HSE06 ΔSCF on r2SCAN+rVV10 geometries run on surface-hydroxylated (0001) α-Al2O3 (areal density of bridging OH = 15.3 nm⁻²), C atom (in C8H10O2Ru; bonded to 3 C and Ru; one of 2 alike) of the adsorbed product of the step Ru(dmbd)(CO)3 → Ru(dmbd)(CO)2* + CO (dmbd = 2,3-dimethylbutadiene), coverage 0.73 per nm² (remark: not checked against measurements; the product may have lower forms) finished: core-level C 1s binding-energy shift (relative to C bonded to 3 C and Ru in gaseous Ru(dmbd)(CO)3) = -1.15 eV
PBEsol ΔSCF on r2SCAN+rVV10 geometries run on bare (100)-oriented silicon surface with asymmetric dimers in a primitive (2×2) pattern, O atom (bonded to C; 4.1 Å above the adsorbate-free surface's top heavy atom) of intact adsorbed Mo(CO)6, coverage 0.85 per nm² (remark: not checked against measurements; at best metastable, as a reacted form is lower; less sure, as electrons probably drifted into a level that the hole pulls down) finished: core-level O 1s binding-energy shift (relative to O bonded to C in gaseous hexacarbonylmolybdenum) = -0.96 eV
RPBE + dilute-defect thermodynamics run on IrSi (space group Pnma), 0.2 at.% excess Si (remark: the same calculation in r2SCAN missed its lab check on diffusion in compounds; the perfect crystal would probably distort at 0 K; a lower path may exist; the crystal distorts easily, so it may depend on the cell; may not be converged with the cell's size) finished: effective diffusion activation energy E_a at 300 °C, Si self-interstitial mechanism, a direction, sum of formation and migration energies = 2.47 eV
r2SCAN+rVV10 run on wurtzite Al0.67Sc0.33N alloyed with Ga at 8.33% of the cation sites, (0001) film at 0% biaxial strain, one quasi-random Al28Sc16Ga4N48 cell (remark: this method missed its lab check) finished: k_t² = 19.8 %
r2SCAN+rVV10 run on NO on α-quartz SiO2(0001) with 9.7 geminal silanols per nm², coverage 0.70 per nm², intact finished: minimum nonbonded N(ads)···Si(surf) distance = 3.46 angstrom, largest change in nitrogen-oxygen bond length on adsorption = -0.001 angstrom
RPBE ΔSCF on r2SCAN+rVV10 geometries run on Ir(111), with a quarter layer of O in fcc hollows (2×2), surface Ir atom (bonded to 9 Ir, and to N of the adsorbate; 1.2 Å below the adsorbate-free surface's top heavy atom) beside intact adsorbed N2H4, coverage 0.98 per nm² finished: Ir 4f7/2 BE (vs. E_F, one-point calibration to experiment) = 60.54 eV, binding energy offset of the iridium 4f7/2 photoemission peak from the substrate's own peak = -0.26 eV
r2SCAN-D4/SMD//B3LYP-D4 run on the aqueous oxidation of the Ge-H bond of GeH(GeH3)2-H (a cluster model of germanium) by H2O2 with H3O⁺, 3 further explicit waters, etchant at 1 mol/L, its parts already together, one-step oxidation (remark: this method missed its lab check; ωB97M-V's barriers for Ge and SiGe are far above those from measured etch rates) finished: ΔG‡ at 25 °C (maximum rise in G from the reactants or any prior minimum) = 71.0 kJ/mol, decadic logarithm of the Eyring–Polanyi rate per bond in s⁻¹ at 25 °C with the pre-formed etchant complex at 1 mol dm⁻³ = 0.3
scalar-relativistic r2SCAN run on isolated system of one neutral tantalum atom and one neutral osmium atom, lowest electronic state found finished: HOMO level at 1 Å separation = -3.63 eV, HOMO level at 1.1 Å separation = -3.50 eV, HOMO level at 1.2 Å separation = -3.51 eV, HOMO level at 1.3 Å separation = -3.56 eV, HOMO level at 1.4 Å separation = -3.62 eV, HOMO level at 1.5 Å separation = -3.69 eV
LDA on r2SCAN geometries run on NiAl (space group Pm-3m, No. 221), shear displacement by [001] across the (110) plane, under 2% tensile biaxial strain in the plane (remark: not checked against measurements) finished: unstable stacking fault energy γ_usf with relaxation only normal to the slip plane = 1360 mJ/m²
RPBE run on S substituting for Al at the coincidence interface of Al3Sc(111) with N-terminated TiN(111), one solute atom per 0.87 nm², matched at 1:4 surface cells, rotated by 0°, TiN strained by -3.4% and -3.4% (remark: the same calculation in r2SCAN missed its lab check; an idealized interface, with no sites tried inside the TiN; the conductor would break within itself first) finished: Rice-Wang change in work of separation per solute atom, solute on the TiN fracture surface (negative if embrittling) = 1.48 eV
RPBE//rev-vdW-DF2 run on CH2CO* → CH2* + CO* on Ni-terminated δ-Ni2Si(100) (b < a < c) (remark: not checked against measurements) finished: ΔE_r (each adsorbed species calculated separately) = -0.68 eV
r2SCAN+rVV10 run on bare (0001) face of ruthenium, pentakis(dimethylamido)tantalum adsorbed on a full inhibitor layer of bis(dimethylamino)dimethylsilane (bound by SiMe2(NMe2)2 → SiC6H17N2* + ½ H2; 1.9 per nm²), less one molecule per cell,, 1.57 nm² cell finished: nearest-neighbor distance from the molecule's H to surface Ru = 2.28 angstrom, Ta height of the precursor above the pristine layer's top heavy atom = 1.0 angstrom, adsorbate net charge from Bader analysis = -0.04 e